First-principles data

With WC, we obtain for CsCu3S2 (P-3m1) (-4.5% strain along [1-100], no Poisson relaxation) (remark: doubtful) an electron effective mass m* of 0.47 m_e.

Calculations on Al2TaNbN4O2 (P1) (-1% (001) biaxial strain) with GGA-PBE yield an electron effective mass m* of 3.24 m_e.

Calculations on Sr2TiPbO6 (P4/mmm) with GGA-PBE (remark: doubtful: the gap is so narrow that the bands may be inverted) yield an electron effective mass m* of 0.19 m_e.

Calculations on a sheet of WMoS2Te2 with GLLB-SC yield an electron effective mass m* of 0.46 m_e.